{"compound": "gaseous Rh(OMe)2⁻", "system": "triplet, rearranged, anion of: dimethoxorhodium", "method": "B2GP-PLYP-D3(BJ)//ωB97X-D3(BJ)", "E_el(S = 0) − E_el(S = 1) [eV]": 0.36}
{"compound": "gaseous MoCl2(NMe2)⁺", "system": "triplet, cation of: dichloro(dimethylamido)molybdenum", "method": "PBE0-D3(BJ)//ωB97X-D3(BJ)", "remark": "the singlet is spin-contaminated, so the true gap is probably about twice this", "E_el(S = 0) − E_el(S = 1) [eV]": 0.33}
{"compound": "gaseous WF2(OH)⁻", "system": "triplet, anion of: difluoro(hydroxo)tungsten", "method": "r2SCAN-D4//ωB97X-D3(BJ)", "remark": "the singlet is spin-contaminated, so the true gap is probably about twice this", "E_el(S = 0) − E_el(S = 1) [eV]": 0.30}
{"compound": "gaseous TiF(NMe2)", "system": "name: (dimethylamido)fluorotitanium", "method": "ωB97M-V//ωB97X-D3(BJ)", "remark": "the singlet is spin-contaminated, so the true gap is probably about twice this", "E_el(S = 0) − E_el(S = 1) [eV]": 0.30}
{"compound": "gaseous ReF5", "system": "name: rhenium pentafluoride", "method": "PBE0-D3(BJ)//ωB97X-D3(BJ)", "remark": "the singlet is spin-contaminated, so the true gap is probably about twice this", "E_el(S = 0) − E_el(S = 1) [eV]": 0.37}
{"compound": "gaseous MoCp(CO)2⁺", "system": "triplet, cation of: dicarbonyl(cyclopentadienyl)molybdenum", "method": "PBE0-D3(BJ)//ωB97X-D3(BJ)", "remark": "the singlet is spin-contaminated, so the true gap may differ much; a ground state's spin is unsure", "E_el(S = 0) − E_el(S = 1) [eV]": 0.09}
{"compound": "gaseous As(vinyl)", "system": "name: vinylarsenic", "method": "PBE0-D3(BJ)//ωB97X-D3(BJ)", "remark": "the singlet is spin-contaminated, so the true gap is probably about twice this", "E_el(S = 0) − E_el(S = 1) [eV]": 0.30}
{"compound": "gaseous Ni(EtCp)F", "system": "name: (ethylcyclopentadienyl)fluoronickel", "method": "B2GP-PLYP-D3(BJ)//ωB97X-D3(BJ)", "remark": "the singlet is spin-contaminated, so the true gap is probably about twice this", "E_el(S = 0) − E_el(S = 1) [eV]": 0.55}
{"compound": "gaseous IrCp(PH3)", "system": "name: (cyclopentadienyl)(phosphine)iridium", "method": "B2GP-PLYP-D3(BJ)//ωB97X-D3(BJ)", "remark": "the singlet is spin-contaminated, so the true gap is probably about twice this", "E_el(S = 0) − E_el(S = 1) [eV]": 0.17}
{"compound": "gaseous MoH(CO)2⁺", "system": "triplet, cation of: dicarbonylhydridomolybdenum", "method": "PBE0-D3(BJ)//ωB97X-D3(BJ)", "remark": "the singlet is spin-contaminated, so the true gap is probably about twice this; a ground state's spin is unsure", "E_el(S = 0) − E_el(S = 1) [eV]": 0.33}
{"compound": "gaseous MoMe(CO)2⁺", "system": "triplet, cation of: dicarbonyl(methyl)molybdenum", "method": "ωB97M-V//ωB97X-D3(BJ)", "remark": "the singlet is spin-contaminated, so the true gap is probably about twice this", "E_el(S = 0) − E_el(S = 1) [eV]": 0.30}
{"compound": "gaseous Sn(OH)⁻", "system": "triplet, anion of: hydroxotin", "method": "r2SCAN-D4//ωB97X-D3(BJ)", "remark": "the singlet is spin-contaminated, so the true gap is probably about twice this", "E_el(S = 0) − E_el(S = 1) [eV]": 0.17}
{"compound": "gaseous V(O)H2⁻", "system": "triplet, anion of: dihydridooxovanadium", "method": "PBE0-D3(BJ)//ωB97X-D3(BJ)", "remark": "the singlet is spin-contaminated, so the true gap is probably about twice this", "E_el(S = 0) − E_el(S = 1) [eV]": 0.33}
{"compound": "gaseous Ru(OMe)3⁺", "system": "triplet, cation of: trimethoxoruthenium", "method": "PBE0-D3(BJ)//ωB97X-D3(BJ)", "remark": "the singlet is spin-contaminated, so the true gap may differ much", "E_el(S = 0) − E_el(S = 1) [eV]": 0.24}
{"compound": "gaseous Rh(OH)", "system": "name: hydroxorhodium", "method": "B2GP-PLYP-D3(BJ)//ωB97X-D3(BJ)", "remark": "the singlet is spin-contaminated, so the true gap is probably about twice this", "E_el(S = 0) − E_el(S = 1) [eV]": 0.30}
{"compound": "gaseous Ti(OtBu)2", "system": "name: bis(tert-butoxo)titanium", "method": "ωB97M-V//ωB97X-D3(BJ)", "remark": "the singlet is spin-contaminated, so the true gap is probably about twice this", "E_el(S = 0) − E_el(S = 1) [eV]": 0.29}